Simulation summary

| formula | symmetry | functional | result |
|---|---|---|---|
| K4P21I | Cmcm | r2SCAN+rVV10 | nearest neighbours (P–P) 2.14 Å; nearest neighbours (K–P) 3.18 Å; nearest neighbours (K–I) 3.61 Å |
| La18Co28In3 | I4/mmm | r2SCAN | nearest neighbours (Co–Co) 2.38 Å; nearest neighbours (La–Co) 2.95 Å; nearest neighbours (In–In) 3.17 Å |
| Ba2RhZn3Ge4 | P-4m2 | r2SCAN | nearest neighbours (Rh–Ge) 2.55 Å; nearest neighbours (Zn–Ge) 2.55 Å; nearest neighbours (Ba–Rh) 3.43 Å |
| HfSb2 | Pnnm | r2SCAN | nearest neighbours (Sb–Sb) 2.92 Å; nearest neighbours (Hf–Sb) 2.95 Å |
| Sc3MgIr4 | R-3m | r2SCAN | nearest neighbours (Sc–Ir) 2.70 Å; nearest neighbours (Mg–Ir) 2.76 Å |
| Cm(SO4)F | Pnma | r2SCAN | nearest neighbours (S–O) 1.45 Å; nearest neighbours (Cm–F) 2.28 Å |
| Sr2MnV2O8(OH) | P2_1 | r2SCAN+U | nearest neighbours (O–H) 1.01 Å; nearest neighbours (V–O) 1.66 Å; nearest neighbours (Mn–O) 1.92 Å; nearest neighbours (Sr–O) 2.53 Å |
| K2NaIrF6 | I4/m | r2SCAN | nearest neighbours (Ir–F) 2.01 Å; nearest neighbours (Na–F) 2.20 Å; nearest neighbours (K–F) 2.75 Å |
| K2AgI3 | Pnma | r2SCAN+rVV10 | nearest neighbours (Ag–I) 2.83 Å; nearest neighbours (K–I) 3.45 Å |
| K3CoCl5 | I4/mcm | r2SCAN+U+rVV10 | nearest neighbours (Co–Cl) 2.26 Å; nearest neighbours (K–Cl) 3.06 Å |
| NpI4 | C2/c | r2SCAN+rVV10 | nearest neighbours (Np–I) 2.88 Å |
| La4PtGa3 | Pmm2 | r2SCAN | nearest neighbours (Ga–Ga) 2.67 Å; nearest neighbours (Pt–Ga) 2.67 Å; nearest neighbours (La–Pt) 3.00 Å; nearest neighbours (La–Ga) 3.17 Å |
| antimony(III) oxyfluoride | Pnma | r2SCAN+rVV10 | nearest neighbours (Sb–O) 2.00 Å; nearest neighbours (Sb–F) 2.27 Å |
| CrSnSe2 | P2_1/m | r2SCAN+rVV10 | nearest neighbours (Cr–Se) 2.48 Å; nearest neighbours (Sn–Se) 2.90 Å |
| Ba4SrAg | P2_1/m | r2SCAN | nearest neighbours (Ba–Ag) 3.41 Å; nearest neighbours (Ba–Sr) 4.10 Å |
| Sc4Ni3Ga16 | P4/mmm | r2SCAN | nearest neighbours (Ni–Ga) 2.34 Å; nearest neighbours (Ga–Ga) 2.58 Å; nearest neighbours (Sc–Ga) 2.87 Å |
| Rb2AgNbTe4 | Fddd | r2SCAN+rVV10 | nearest neighbours (Nb–Te) 2.63 Å; nearest neighbours (Ag–Te) 2.78 Å; nearest neighbours (Rb–Te) 3.71 Å |
| BaCo2O4 | Pmmn | r2SCAN+U | nearest neighbours (Co–O) 1.90 Å; nearest neighbours (Ba–O) 2.50 Å |
| AgC3O5N5 | P21/c | r2SCAN | nearest neighbours (O–N) 1.24 Å; nearest neighbours (N–N) 1.26 Å; nearest neighbours (C–N) 1.31 Å; nearest neighbours (Ag–N) 2.31 Å |
| CdCl2-type cadmium bromide | R-3m | r2SCAN+rVV10 | nearest neighbours (Cd–Br) 2.78 Å |
| Ca4Zn3Al | R-3m | r2SCAN | nearest neighbours (Ca–Zn) 3.15 Å; nearest neighbours (Ca–Al) 3.19 Å |
| K2ThBr8 | C2/m | r2SCAN+rVV10 | nearest neighbours (Br–Br) 2.41 Å; nearest neighbours (Th–Br) 2.84 Å; nearest neighbours (K–Br) 3.23 Å |
| YIrBi | F-43m | r2SCAN+rVV10 | nearest neighbours (Ir–Bi) 2.87 Å; nearest neighbours (Y–Ir) 2.87 Å |
| HfMn2 | R-3m | r2SCAN | nearest neighbours (Mn–Mn) 2.50 Å; nearest neighbours (Hf–Mn) 2.91 Å |
| Ba2CaMg9 | R-3m | r2SCAN | nearest neighbours (Mg–Mg) 3.07 Å; nearest neighbours (Ca–Mg) 3.68 Å; nearest neighbours (Ba–Mg) 3.75 Å |
| NaV5Te8 | Cm | r2SCAN+rVV10 | nearest neighbours (V–Te) 2.60 Å; nearest neighbours (Na–Te) 3.38 Å |
| AlPNCl5 | P-1 | r2SCAN+rVV10 | nearest neighbours (P–N) 1.54 Å; nearest neighbours (Al–N) 1.88 Å; nearest neighbours (P–Cl) 1.98 Å; nearest neighbours (Al–Cl) 2.11 Å |
| MgNiCo3O8 | R-3m | r2SCAN+U | nearest neighbours (Co–O) 1.87 Å; nearest neighbours (Ni–O) 2.03 Å; nearest neighbours (Mg–O) 2.09 Å |
| ScPtAlSi | C2/m | r2SCAN | nearest neighbours (Si–Si) 2.42 Å; nearest neighbours (Pt–Si) 2.49 Å; nearest neighbours (Pt–Al) 2.54 Å; nearest neighbours (Sc–Pt) 2.75 Å |
| TaRhB3 | Cmcm | r2SCAN | nearest neighbours (B–B) 1.80 Å; nearest neighbours (Rh–B) 2.19 Å; nearest neighbours (Ta–B) 2.43 Å |
| RbCdMnCl5 | C2/c | r2SCAN+U+rVV10 | nearest neighbours (Mn–Cl) 2.36 Å; nearest neighbours (Cd–Cl) 2.51 Å; nearest neighbours (Rb–Cl) 3.19 Å |
| NiIr | Pmmn | r2SCAN | nearest neighbours (Ni–Ir) 2.56 Å |